When matlockite PbFCl (ε<sub>biax</sub> = -1% in the (100) plane) is calculated with DFT-LDA, the energy relative to the unstrained structure is 1.079 meV atom⁻¹ and the ⟨σ<sub>∥</sub>⟩ (tension positive) is -0.928 GPa.

When SnGe3HfSiN8 (Pm) (+1.5% uniaxial strain along [100]) is calculated with DFT (PBE), the energy relative to the unstrained structure is 1.084 meV atom⁻¹ and the applied uniaxial stress (σ > 0 for tension) is 1.785 GPa.

We ran DFT-LDA on NaInS<sub>2</sub> (R-3m, #166) (ε<sub>biax</sub> = +3% in the (0001) plane) and found that its energy relative to the unstrained structure is 13.53 meV atom⁻¹ and its ⟨σ<sub>∥</sub>⟩ (tension positive) is 3.655 GPa.

We ran GFN1-xTB (tight binding) on nevskite (BiSe) (P-3m1, #164) (ε<sub>biax</sub> = -1.6% in the (0001) plane) and found that its energy relative to the unstrained structure is 3.201 meV atom⁻¹ and its ⟨σ<sub>∥</sub>⟩ (tension positive) is -1.191 GPa.

We ran GFN1-xTB (tight binding) on Ti<sub>4</sub>CN<sub>3</sub> (Cmmm, #65) (+1.2% [001] uniaxial strain) and found that its energy relative to the unstrained structure is 1.384 meV atom⁻¹ and its applied uniaxial stress (σ > 0 for tension) is 3.468 GPa.

When Li<sub>2</sub>NbBiO<sub>6</sub> (R3, #146) (ε<sub>biax</sub> = -0.5% in the (0001) plane) is calculated with PET-MAD-S 1.6+D3(BJ) (machine-learned potential), the energy relative to the unstrained structure is 0.515 meV atom⁻¹ and the ⟨σ<sub>∥</sub>⟩ (tension positive) is -1.399 GPa.

We ran DFT (PBE) on farringtonite (Mg<sub>3</sub>P<sub>2</sub>O<sub>8</sub>) (under +1.5% shear between [100] and [010]) and found that its energy relative to the unstrained structure is 0.352 meV atom⁻¹ and its shear stress is 0.597 GPa.

When Fe<sub>3</sub>Co<sub>2</sub>Pt (P4/mmm, #123) (ε<sub>biax</sub> = -1.5% in the (001) plane) is calculated with MACE-MPA-0 (machine-learned potential), the energy relative to the unstrained structure is 0.946 meV atom⁻¹ and the ⟨σ<sub>∥</sub>⟩ (tension positive) is -0.812 GPa.

We ran r2SCAN meta-GGA on LiNbO3-type LiTaO<sub>3</sub> (+0.75% [11-20] uniaxial strain) and found that its energy relative to the unstrained structure is 0.393 meV atom⁻¹ and its applied uniaxial stress (σ > 0 for tension) is 1.583 GPa.

We ran PET-OMat-S+D3(BJ) (machine-learned potential) on chalcopyrite BeSiN<sub>2</sub> (-1.2% [001] uniaxial strain) and found that its energy relative to the unstrained structure is 1.116 meV atom⁻¹ and its applied uniaxial stress (σ > 0 for tension) is -3.604 GPa.

We ran PET-OMAD-S (machine-learned potential) on trigonal Cd6SeSTe4 (P3, No. 143) (under uniaxial strain of -2.4% in the [1-100] direction) and found that its energy relative to the unstrained structure is 2.208 meV atom⁻¹ and its applied uniaxial stress (σ > 0 for tension) is -0.948 GPa.

We ran MACE-MPA-0 (machine-learned potential) on sapphire (Al<sub>2</sub>O<sub>3</sub>) (ε<sub>biax</sub> = -1.2% in the (0001) plane) and found that its energy relative to the unstrained structure is 4.391 meV atom⁻¹ and its ⟨σ<sub>∥</sub>⟩ (tension positive) is -6.854 GPa.

We ran rVV10 on a 2D sheet of PbSe (uniaxial strain of +1% in the sheet plane, transverse to the shortest primitive vector, no Poisson relaxation) and found that its energy relative to the unstrained structure is 0.618 meV atom⁻¹ and its σ<sub>2D</sub> (uniaxial, tensile positive) is 0.482 N/m.

We ran SevenNet-l3i5 (machine-learned potential) on ordered Cd<sub>0.5</sub>Hg<sub>0.5</sub>Se<sub>0.5</sub>Te<sub>0.5</sub> (P3m1, #156) (ε<sub>biax</sub> = -1% in the (0001) plane) and found that its energy relative to the unstrained structure is 1.332 meV atom⁻¹ and its ⟨σ<sub>∥</sub>⟩ (tension positive) is -0.639 GPa.

When S (Pbam, #55) (+1% [001] uniaxial strain) is calculated with PBE+D3(BJ) (remark: doubtful), the energy relative to the unstrained structure is 1.330 meV atom⁻¹.

When Zr<sub>4</sub>Al<sub>2</sub>CN (P-3m1, #164) (-1.5% [11-20] uniaxial strain) is calculated with PET-OMat-S (machine-learned potential), the energy relative to the unstrained structure is 2.464 meV atom⁻¹ and the applied uniaxial stress (σ > 0 for tension) is -3.135 GPa.

When TiCr<sub>3</sub>Al<sub>2</sub>C<sub>2</sub> (P3m1, #156) (+1% [11-20] uniaxial strain) is calculated with MACE-MPA-0 (machine-learned potential), the energy relative to the unstrained structure is 0.929 meV atom⁻¹ and the applied uniaxial stress (σ > 0 for tension) is 2.527 GPa.

We ran DFT (PBEsol) on B1 PbTe (+1.2% [001] uniaxial strain) and found that its energy relative to the unstrained structure is 1.698 meV atom⁻¹ and its applied uniaxial stress (σ > 0 for tension) is 1.409 GPa.

We ran DFT (PBE) on 4H-SiC (ε<sub>biax</sub> = -0.75% in the (0001) plane) and found that its energy relative to the unstrained structure is 2.218 meV atom⁻¹ and its ⟨σ<sub>∥</sub>⟩ (tension positive) is -4.501 GPa.

When Cu3Ge (P-6m2) (+1.5% biaxial strain in the (0001) plane, other dimensions held) is calculated with DFT (PBEsol) (remark: doubtful), the energy relative to the unstrained structure is 4.879 meV atom⁻¹.

When Na<sub>3</sub>Cl<sub>2</sub>Br (P-6m2, #187) (ε<sub>biax</sub> = -3% in the (0001) plane) is calculated with SevenNet-0 (machine-learned potential), the energy relative to the unstrained structure is 7.142 meV atom⁻¹ and the ⟨σ<sub>∥</sub>⟩ (tension positive) is -1.651 GPa.

When TiTaNbCo9 (P4mm) (+1.6% biaxial strain in the (100) plane) is calculated with MACE-MPA-0 (machine-learned potential), the energy relative to the unstrained structure is 5.045 meV atom⁻¹ and the ⟨σ<sub>∥</sub>⟩ (tension positive) is 4.009 GPa.

We ran rSCAN on CuInSe2 (P-4m2) (-2% biaxial strain in the (001) plane) and found that its energy relative to the unstrained structure is 4.587 meV atom⁻¹ and its ⟨σ<sub>∥</sub>⟩ (tension positive) is -1.423 GPa.

When ordered Zr<sub>0.5</sub>Ti<sub>0.5</sub>SSe (P3m1, #156) (ε<sub>biax</sub> = -1.5% in the (0001) plane) is calculated with MACE-MPA-0+D3(BJ) (machine-learned potential), the energy relative to the unstrained structure is 4.762 meV atom⁻¹ and the ⟨σ<sub>∥</sub>⟩ (tension positive) is -2.415 GPa.

We ran MACE-MPA-0 (machine-learned potential) on ScAlO<sub>3</sub> (R3c, #161) (ε<sub>biax</sub> = +1% in the (0001) plane) and found that its energy relative to the unstrained structure is 2.837 meV atom⁻¹ and its ⟨σ<sub>∥</sub>⟩ (tension positive) is 4.492 GPa.

We ran B3PW91 on AlB<sub>3</sub>Sb<sub>4</sub> (P-43m, #215) (under +2.25% shear between [001] and [110]) (remark: doubtful: it includes the strain energy of another functional's geometry) and found that its energy relative to the unstrained structure is 2.542 meV atom⁻¹.

When Cu<sub>6</sub>InAuS<sub>4</sub> (R-3, #148) (ε<sub>biax</sub> = -1% in the (10-10) plane) is calculated with DFT (PBEsol) (remark: doubtful: the cells may differ in a second way, such as a distortion that only some of them made, so their differences needn't come from the stated change), the energy relative to the unstrained structure is 0.155 meV atom⁻¹ and the ⟨σ<sub>∥</sub>⟩ (tension positive) is -0.300 GPa.

When ordered In<sub>0.5</sub>Al<sub>0.5</sub>N (Pna2<sub>1</sub>, #33) (-1% [010] uniaxial strain) is calculated with MACE-MPA-0 (machine-learned potential), the energy relative to the unstrained structure is 0.807 meV atom⁻¹ and the applied uniaxial stress (σ > 0 for tension) is -2.001 GPa.

When ordered Ga<sub>0.125</sub>Al<sub>0.875</sub>As (P-4m2, #115) (+3% biaxial strain in (001), no Poisson relaxation) is calculated with GFN1-xTB (tight binding), the energy relative to the unstrained structure is 16.25 meV atom⁻¹ and the ⟨σ<sub>∥</sub>⟩ (tension positive) is 3.671 GPa.

When Ga2TeSe (P-6m2) (+2.4% biaxial strain in the (0001) plane, other dimensions held) is calculated with PBE+D3(BJ), the energy relative to the unstrained structure is 8.943 meV atom⁻¹ and the ⟨σ<sub>∥</sub>⟩ (tension positive) is 2.107 GPa.

We ran PET-MAD-S 1.6 (machine-learned potential) on zincblende GaN (ε<sub>biax</sub> = +3% in the (001) plane) and found that its energy relative to the unstrained structure is 15.89 meV atom⁻¹ and its ⟨σ<sub>∥</sub>⟩ (tension positive) is 7.184 GPa.

We ran rev-vdW-DF2 on ordered W<sub>0.5</sub>Mo<sub>0.5</sub>O<sub>3</sub> (Amm2, #38) (ε<sub>biax</sub> = -1.5% in the (001) plane) and found that its energy relative to the unstrained structure is 7.838 meV atom⁻¹ and its ⟨σ<sub>∥</sub>⟩ (tension positive) is -6.358 GPa.